{"formula": "InGa4Sb5", "sg": "Imm2", "xc": "HSE", "computed lowest direct band-gap energy E_dir [eV]": 0.565}
{"formula": "CsK2I3", "sg": "P-3m1", "xc": "PET-OMAD-S (machine-learned potential)", "remark": "without LO-TO splitting", "highest optical phonon frequency at Γ [cm^-1]": 114}
{"formula": "LiScTe₂", "sg": "P3̄m1", "xc": "r²SCAN", "mean atomic volume [Å3/atom]": 26.0}
{"formula": "HfIrAuSn", "sg": "I-4m2", "xc": "PET-OMAD-S (machine-learned potential)", "mean atomic volume [Å3/atom]": 17.9}